| Formula | Case | Theory | Remark | Result |
|---|---|---|---|---|
| the aqueous cleavage of the Ge-Si bond of Ge(SiH3)(OH)2-SiH3 (a cluster model of SiGe) by H3PO4 | 3 further explicit waters, etchant at 1 mol/L, direct path with no adduct | PBE0-D3(BJ)/SMD//B3LYP-D4 | this method missed its lab check | free energy of the pre-reaction complex with respect to the isolated reactants at 25 °C 6.1 kJ/mol; ΔG(INT) relative to isolated reactants (bond cleaved, new group on central atom, T = 25 °C) 141.8 kJ/mol; TS2 free energy vs. free reactants (2 H transfers, 25 °C) 144.2 kJ/mol; ΔG of the product complex vs. separated reactants (25 °C) -1.5 kJ/mol |
| the aqueous cleavage of the Si-H bond of Si(SiH3)2F-H (a cluster model of silicon) by OH⁻ | 3 further explicit waters, etchant at 1 mol/L, associative path | ωB97M-V/C-PCM//B3LYP-D4 | this method missed its lab check | free energy of the pre-reaction complex with respect to the isolated reactants at 25 °C 35.0 kJ/mol; Gibbs free energy of the intermediate (adduct) relative to the separated reactants at 25 °C -25.3 kJ/mol; relative Gibbs free energy of transition state 2 at 25 °C (Si–H bond cleavage plus 2 H transfers, separated reactants = 0) 23.6 kJ/mol; ΔG of the product complex vs. separated reactants (25 °C) -98.1 kJ/mol |
| oxidation of the germanium model compound GeH2(OH)–GeH3 at its Ge–Ge bond with AcOOH in water | reactants plus 3 explicit H2O, etchant conc. 1 M, multistep oxidative route | LC-ωPBE-D3(BJ)/SMD//B3LYP-D4 | this method missed its lab check | free energy of the pre-reaction complex with respect to the isolated reactants at 25 °C 20.5 kJ/mol; free energy of activation from the separated reactants to the first transition state at 25 °C (Ge–O bond formation with 4 hydrogen transfers) 76.9 kJ/mol; Gibbs free energy of the intermediate (adduct) relative to the separated reactants at 25 °C 21.2 kJ/mol; G_rel of TS2 (Ge–O formation, Ge–Ge and O–O scission, 4 × H transfer, 25 °C, zero at isolated reactants) 135.2 kJ/mol; ΔG of the product complex vs. separated reactants (25 °C) -360.8 kJ/mol |
| aqueous oxidation of the Si-As bond of SiH2(OH)-AsH2 (a cluster model of arsenic-doped silicon) by peracetic acid | reactants plus 3 explicit H2O, etchant conc. 1 M, multistep oxidative route | PBE0-D3(BJ)/SMD//B3LYP-D4 | this method missed its lab check | free energy of the pre-reaction complex with respect to the isolated reactants at 25 °C 16.3 kJ/mol; Gibbs energy of the first transition state relative to the separated reactants (As-O forms and O-O breaks, 25 °C) 73.3 kJ/mol; Gibbs energy of the first intermediate relative to the separated reactants (with the bond whole after the oxidant has split, 25 °C) -236.6 kJ/mol; ΔG‡(TS2) with respect to the separated reactants for Si–O bond formation at 25 °C -220.1 kJ/mol; Gibbs energy of the second intermediate relative to the separated reactants (adduct after the oxidant has split, 25 °C) -244.7 kJ/mol; Gibbs energy ΔG of the Si–As bond-breaking transition state TS3 at 25 °C referenced to infinitely separated reactants -226.9 kJ/mol |
| Si-O scission by HF (aqueous, HSQ cluster model SiH3-OSiH3) | explicit solvation by 3 further H2O, 1 mol dm⁻³ etchant, by an associative mechanism | PBE0-D3(BJ)/SMD//B3LYP-D4 | this method missed its lab check | free energy of the pre-reaction complex with respect to the isolated reactants at 25 °C 29.7 kJ/mol; ΔG for forming the first intermediate, an adduct, from the separate reactants at 25 °C 51.0 kJ/mol; ΔG(IM2) relative to isolated reactants (adduct, T = 25 °C) 27.1 kJ/mol; ΔG of the product complex vs. separated reactants (25 °C) 21.5 kJ/mol |
| aqueous H2O2 etch step on an oxidized Zr nitride surface (cluster ZrF3-NHZr(OH)3, Zr-N bond broken, O-O bond kept) | 3 additional explicit H₂O, etchant at 1 mol L⁻¹, path starting with binding of the new group at the metal center | PBE0-D3(BJ)/SMD//B3LYP-D4 | this method missed its lab check; includes the metal's uptake of water; the metal may hold too few waters; forms with a further bridge, which can be much lower, were left out | free energy of the pre-reaction complex with respect to the isolated reactants at 25 °C -138.2 kJ/mol; Gibbs energy of activation Δ‡G for TS1 measured from the isolated reactants (formation of the Zr-O bond, 25 °C) -104.8 kJ/mol; ΔG(INT1) at 25 °C relative to separated reactants (scissile bond intact, incoming non-water ligand coordinated to the metal) -128.3 kJ/mol; ΔG(IM2) relative to isolated reactants (bond unbroken, new metal-bound group other than H₂O, T = 25 °C) -148.4 kJ/mol; Gibbs energy of the third transition state relative to the separated reactants (Zr-O forms and Zr-N breaks, 25 °C) -102.8 kJ/mol; ΔG of the product complex vs. separated reactants (25 °C) -188.8 kJ/mol |
| the aqueous oxidation of the Si-Si bond of Si(OSiH3)2(SiH3)-SiH3 (a cluster model of silicon under its native oxide) by peracetic acid | 3 further explicit waters, etchant at 1 mol/L, multistep oxidation | ωB97M-V/C-PCM//B3LYP-D4 | this method missed its lab check | free energy of the pre-reaction complex with respect to the isolated reactants at 25 °C 33.4 kJ/mol; free energy of activation from the separated reactants to the first transition state at 25 °C (Si–O bond formation with 3 hydrogen transfers) 81.4 kJ/mol; Gibbs free energy of the intermediate (adduct) relative to the separated reactants at 25 °C 78.0 kJ/mol; G(TS2) − G(separated reactants) at 25 °C (TS2: Si–O formation, Si–Si and O–O cleavage) 98.9 kJ/mol; ΔG of the product complex vs. separated reactants (25 °C) -520.9 kJ/mol |
| Ge–Si oxidation by HO2⁻(aq) in SiGe modeled as the Ge(GeH3)(SiH3)(OH)-SiH3 cluster | reactants plus 3 explicit H2O, etchant conc. 1 M, multistep oxidative route | ωB97M-V/SMD//B3LYP-D4 | this method missed its lab check | free energy of the pre-reaction complex with respect to the isolated reactants at 25 °C 11.8 kJ/mol; Gibbs energy of activation Δ‡G for TS1 measured from the isolated reactants (formation of the Si-O bond, 25 °C) 25.4 kJ/mol; free energy at 25 °C of the 1st intermediate, before bond scission, taking the separated reactants as zero 6.4 kJ/mol; free energy of the second transition state (Ge–Si bond breaking) relative to the isolated reactants at 25 °C 27.0 kJ/mol; G_IM2 − ΣG(isolated reactants) at 25 °C (bond-cleaved intermediate with the vacated site unoccupied) -13.7 kJ/mol; Gibbs energy of the third transition state relative to the separated reactants (Ge-O forms and O-O breaks, 25 °C) 31.5 kJ/mol |
| cleavage of the Ge-H bond in Ge(GeH3)2F-H (Ge cluster model) by aqueous HF2⁻ | explicit solvation by 3 further H2O, 1 mol dm⁻³ etchant, by an associative mechanism | ωB97M-V/C-PCM//B3LYP-D4 | this method missed its lab check | free energy of the pre-reaction complex with respect to the isolated reactants at 25 °C 23.0 kJ/mol; Gibbs free energy of the intermediate (adduct) relative to the separated reactants at 25 °C 18.4 kJ/mol; free energy of the Ge–H cleavage/H-transfer transition state TS2 at 25 °C relative to the reactants at infinite separation 122.4 kJ/mol; ΔG of the product complex vs. separated reactants (25 °C) -7.9 kJ/mol |
| aqueous reaction Si(OH)3-OH + NH3 (Si-O bond cleavage) | explicit solvation by 3 further H2O, 1 mol dm⁻³ etchant, by an associative mechanism | ωB97M-V/C-PCM//B3LYP-D4 | this method missed its lab check | free energy of the pre-reaction complex with respect to the isolated reactants at 25 °C 8.3 kJ/mol; Gibbs energy of activation Δ‡G for TS1 measured from the isolated reactants (formation of the Si-N bond, 25 °C) 56.1 kJ/mol; ΔG for forming the first intermediate, an adduct, from the separate reactants at 25 °C 43.3 kJ/mol; ΔG(IM2) relative to isolated reactants (adduct, T = 25 °C) 111.3 kJ/mol; ΔG of the product complex vs. separated reactants (25 °C) 51.1 kJ/mol |
| NH3-mediated Si–O bond scission in the SiO2 model cluster Si(OH)2F-OSiH3 in water | explicit solvation by 3 further H2O, 1 mol dm⁻³ etchant, by an associative mechanism | PBE0-D3(BJ)/SMD//B3LYP-D4 | this method missed its lab check | free energy of the pre-reaction complex with respect to the isolated reactants at 25 °C 5.5 kJ/mol; Gibbs energy of activation Δ‡G for TS1 measured from the isolated reactants (formation of the Si-N bond, 25 °C) 40.7 kJ/mol; ΔG for forming the first intermediate, an adduct, from the separate reactants at 25 °C 17.1 kJ/mol; ΔG‡(TS2) with respect to the separated reactants for Si–O bond formation at 25 °C 64.6 kJ/mol; ΔG(IM2) relative to isolated reactants (adduct, T = 25 °C) 63.5 kJ/mol; ΔG(separated reactants → TS3) at 25 °C with 3 H transfers in TS3 91.9 kJ/mol |
| the aqueous cleavage of the Si-O bond of Si(OH)3-OSiH3 (a cluster model of SiO2) by OH⁻ | no further explicit waters, etchant at 1 mol/L, associative path | r2SCAN-D4/SMD//B3LYP-D4 | this method missed its lab check; with so few waters the separated reactants lie too high, so the etchant seems too reactive | free energy of the pre-reaction complex with respect to the isolated reactants at 25 °C -59.7 kJ/mol; Gibbs energy of activation Δ‡G for TS1 measured from the isolated reactants (formation of the Si-O bond, 25 °C) -4.0 kJ/mol; Gibbs free energy of the intermediate (adduct) relative to the separated reactants at 25 °C -49.6 kJ/mol; free energy of the second transition state (Si–O bond breaking) relative to the isolated reactants at 25 °C -29.5 kJ/mol; ΔG of the product complex vs. separated reactants (25 °C) -62.4 kJ/mol |
| aqueous cleavage of the Si-O bond of Si(OPO(OH)2)(OSiH3)2-OSiH3 (a cluster model of SiO2) by acid hydrolysis with H3O⁺ | explicit solvation by 3 further H2O, 1 mol dm⁻³ etchant, by an associative mechanism | ωB97M-V/SMD//B3LYP-D4 | this method missed its lab check; probably too high, as the hydronium must stay beside the bond | free energy of the pre-reaction complex with respect to the isolated reactants at 25 °C 7.0 kJ/mol; Gibbs energy of activation Δ‡G for TS1 measured from the isolated reactants (formation of the Si-O bond, 25 °C) 61.5 kJ/mol; ΔG for forming the first intermediate, an adduct, from the separate reactants at 25 °C 53.1 kJ/mol; Gibbs energy ΔG of transition state 2 (transfer of hydrogen) relative to the infinitely separated reactants at 25 °C 67.6 kJ/mol; ΔG(IM2) relative to isolated reactants (adduct, T = 25 °C) 67.1 kJ/mol; ΔG‡ for Si-O cleavage with H transfer via TS3 measured from the separated reactants at 25 °C 67.7 kJ/mol |
| the aqueous cleavage of the In-O bond of In(OH)2(H2O)-OZn(OH)(H2O)2 (a cluster model of an oxide of In, Ga, Zn or Sn, such as IGZO or ITO) by oxalic acid | 3 further explicit waters, etchant at 1 mol/L, a path on which the metal first binds the new group | ωB97M-V/SMD//B3LYP-D4 | this method missed its lab check; includes the metal's uptake of water; the metal may hold too few waters; forms with a further bridge, which can be much lower, were left out | free energy of the pre-reaction complex with respect to the isolated reactants at 25 °C -73.7 kJ/mol; Gibbs energy of activation Δ‡G for TS1 measured from the isolated reactants (formation of the In-O bond, 25 °C) -58.2 kJ/mol; ΔG(INT1) at 25 °C relative to separated reactants (scissile bond intact, incoming non-water ligand coordinated to the metal) -88.0 kJ/mol; ΔG‡(TS2) with respect to the separated reactants for In–O bond formation at 25 °C -54.8 kJ/mol; ΔG(IM2) relative to isolated reactants (bond unbroken, new metal-bound group other than H₂O, T = 25 °C) -101.4 kJ/mol; Gibbs energy ΔG of the In–O bond-breaking transition state TS3 at 25 °C referenced to infinitely separated reactants -57.8 kJ/mol |
| Si–Si bond scission by HF2⁻ in water for the silicon model cluster SiH(OH)2–SiH3 | explicit solvation by 3 further H2O, 1 mol dm⁻³ etchant, by an associative mechanism | ωB97M-V/C-PCM//B3LYP-D4 | this method missed its lab check | free energy of the pre-reaction complex with respect to the isolated reactants at 25 °C 10.9 kJ/mol; Gibbs energy of activation Δ‡G for TS1 measured from the isolated reactants (formation of the Si-F bond, 25 °C) 53.8 kJ/mol; ΔG for forming the first intermediate, an adduct, from the separate reactants at 25 °C 26.2 kJ/mol; ΔG_TS2 (Si-Si breaking, T = 25 °C, relative to the free reactants) 48.6 kJ/mol; Gibbs free energy of the second intermediate (bond cleaved, new group on the central atom) relative to the separated reactants at 25 °C 27.1 kJ/mol; Gibbs energy ΔG of transition state 3 (hydrogen transfer step) with respect to infinitely separated reactants at 25 °C 33.2 kJ/mol |
| aqueous cleavage of the Si-O bond of SiH2(OH)-OSiH3 (a cluster model of hydrogen silsesquioxane) by water (helped by H3PO4) | explicit solvation by 3 further H2O, 1 mol dm⁻³ etchant, by an associative mechanism | ωB97M-V/C-PCM//B3LYP-D4 | this method missed its lab check | free energy of the pre-reaction complex with respect to the isolated reactants at 25 °C 30.4 kJ/mol; Gibbs energy of activation Δ‡G for TS1 measured from the isolated reactants (formation of the Si-O bond, 25 °C) 49.0 kJ/mol; Gibbs free energy of the intermediate (adduct) relative to the separated reactants at 25 °C 50.1 kJ/mol; G_rel of the second TS (Si–O bond rupture with 4 H transfers, 25 °C, isolated reactants = 0) 82.2 kJ/mol; ΔG of the product complex vs. separated reactants (25 °C) 52.1 kJ/mol |
| aqueous cleavage of the Si-O bond of Si(OSiH3)2(SiH3)-OSiH3 (a cluster model of silicon's native oxide) by water | in neat water with 3 additional explicit waters, associative route | PBE0-D3(BJ)/SMD//B3LYP-D4 | this method missed its lab check | free energy of the pre-reaction complex with respect to the isolated reactants at 25 °C 26.7 kJ/mol; free energy of activation from the separated reactants to the first transition state at 25 °C (Si–O bond formation with 2 hydrogen transfers) 91.2 kJ/mol; Gibbs free energy of the intermediate (adduct) relative to the separated reactants at 25 °C 79.1 kJ/mol; ΔG of the product complex vs. separated reactants (25 °C) 29.4 kJ/mol |
| Si-F bond breaking in Si(OH)F2-F (etch species: OH⁻, solvent: water) | explicit solvation by 3 further H2O, 1 mol dm⁻³ etchant, by an associative mechanism | LC-ωPBE-D3(BJ)/SMD//B3LYP-D4 | this method missed its lab check | free energy of the pre-reaction complex with respect to the isolated reactants at 25 °C -44.1 kJ/mol; free energy of activation from the separated reactants to the first transition state at 25 °C (Si–O bond formation with 2 hydrogen transfers) 2.2 kJ/mol; Gibbs free energy of the intermediate (adduct) relative to the separated reactants at 25 °C -72.1 kJ/mol; free energy of the second transition state (Si–F bond breaking) relative to the isolated reactants at 25 °C -35.5 kJ/mol; ΔG of the product complex vs. separated reactants (25 °C) -60.7 kJ/mol |
| Si-O bond-breaking step in wet etching of low-k OSG (modeled by the Si(CH3)(OH)2-OSi(OH)3 cluster) by aqueous F⁻ | explicit solvation by 3 further H2O, 1 mol dm⁻³ etchant, by an associative mechanism | PBE0-D3(BJ)/SMD//B3LYP-D4 | this method missed its lab check | free energy of the pre-reaction complex with respect to the isolated reactants at 25 °C -4.1 kJ/mol; Gibbs energy of activation Δ‡G for TS1 measured from the isolated reactants (formation of the Si-F bond, 25 °C) 49.9 kJ/mol; Gibbs free energy of the intermediate (adduct) relative to the separated reactants at 25 °C 36.7 kJ/mol; free energy of the second transition state (Si–O bond breaking) relative to the isolated reactants at 25 °C 63.8 kJ/mol; ΔG of the product complex vs. separated reactants (25 °C) 29.3 kJ/mol |
| F⁻-promoted aqueous Si-Si hydrolysis in Si(SiH3)(OH)2-SiH3 (Si cluster model) | explicit solvation by 3 further H2O, 1 mol dm⁻³ etchant, by an associative mechanism | ωB97M-V/SMD//B3LYP-D4 | this method missed its lab check | free energy of the pre-reaction complex with respect to the isolated reactants at 25 °C 11.5 kJ/mol; free energy of TS1 (Si–O formation with H transfer) relative to the isolated reactants at 25 °C 70.6 kJ/mol; ΔG for forming the first intermediate, an adduct, from the separate reactants at 25 °C 63.7 kJ/mol; ΔG_TS2 (Si-Si breaking, T = 25 °C, relative to the free reactants) 66.0 kJ/mol; Gibbs free energy of the second intermediate (bond cleaved, new group on the central atom) relative to the separated reactants at 25 °C 42.1 kJ/mol; ΔG(separated reactants → TS3) at 25 °C with 2 H transfers in TS3 43.5 kJ/mol |
| aqueous cleavage of the Hf-O bond of Hf(OH)3-OTi(OH)3 (a cluster model of doped or mixed HfO2) by OH⁻ | extra explicit H2O: 3, etchant: 1 mol/L, reaction type: hydrolysis | LC-ωPBE-D3(BJ)/SMD//B3LYP-D4 | this method missed its lab check; includes the metal's uptake of water; the metal may hold too few waters; forms with a further bridge, which can be much lower, were left out | free energy of the pre-reaction complex with respect to the isolated reactants at 25 °C -88.8 kJ/mol; activation free energy ΔG‡ for breaking the Hf-O bond at 25 °C (referenced to infinitely separated reactants) -19.7 kJ/mol; ΔG of the product complex vs. separated reactants (25 °C) -56.0 kJ/mol |
| breaking of the Ta-O bond in a cluster model of Ta2O5, TaO(OH)2-OTaO(OH)2, on reaction with Cl⁻ in the aqueous phase | 3 additional explicit H₂O, etchant at 1 mol L⁻¹, path starting with binding of the new group at the metal center | ωB97M-V/SMD//B3LYP-D4 | this method missed its lab check; includes the metal's uptake of water; the metal may hold too few waters; forms with a further bridge, which can be much lower, were left out | free energy of the pre-reaction complex with respect to the isolated reactants at 25 °C -75.1 kJ/mol; Gibbs energy of activation Δ‡G for TS1 measured from the isolated reactants (formation of the Ta-Cl bond, 25 °C) -44.7 kJ/mol; ΔG(separated reactants → intermediate) at 25 °C, with the bond still intact and a new ligand other than water on the metal -67.4 kJ/mol; free energy of the second transition state (Ta–O bond breaking) relative to the isolated reactants at 25 °C -19.7 kJ/mol; ΔG of the product complex vs. separated reactants (25 °C) -30.5 kJ/mol |
| the aqueous cleavage of the Si-N bond of Si(NHSiH3)(OSiH3)(OH)-NHSiH3 (a cluster model of silicon oxynitride) by OH⁻ | 3 further explicit waters, etchant at 1 mol/L, associative path | r2SCAN-D4/SMD//B3LYP-D4 | this method missed its lab check | free energy of the pre-reaction complex with respect to the isolated reactants at 25 °C -4.3 kJ/mol; Gibbs energy of activation Δ‡G for TS1 measured from the isolated reactants (formation of the Si-O bond, 25 °C) 35.3 kJ/mol; ΔG for forming the first intermediate, an adduct, from the separate reactants at 25 °C 2.7 kJ/mol; Gibbs energy ΔG of transition state 2 (transfer of hydrogen) relative to the infinitely separated reactants at 25 °C 27.2 kJ/mol; ΔG(IM2) relative to isolated reactants (adduct, T = 25 °C) 24.4 kJ/mol; ΔG of the product complex vs. separated reactants (25 °C) -46.1 kJ/mol |
| aqueous cleavage of the Ga-O bond of Ga(OH)2(H2O)-OSn(OH)3 (a cluster model of an oxide of In, Ga, Zn or Sn, such as IGZO or ITO) by HF with H3O⁺ | extra explicit H2O: 3, etchant: 1 mol/L, preassociated, pathway: metal binds incoming ligand first | r2SCAN-D4/SMD//B3LYP-D4 | this method missed its lab check; includes the metal's uptake of water; the metal may hold too few waters; forms with a further bridge, which can be much lower, were left out | free energy of the pre-reaction complex with respect to the isolated reactants at 25 °C -61.2 kJ/mol; free energy of TS1 (Ga–F formation with H transfer) relative to the isolated reactants at 25 °C -49.7 kJ/mol; ΔG(separated reactants → intermediate) at 25 °C, with the bond still intact and a new ligand other than water on the metal -93.2 kJ/mol; free energy of the second transition state (Ga–O bond breaking) relative to the isolated reactants at 25 °C -64.0 kJ/mol; ΔG of the product complex vs. separated reactants (25 °C) -77.9 kJ/mol |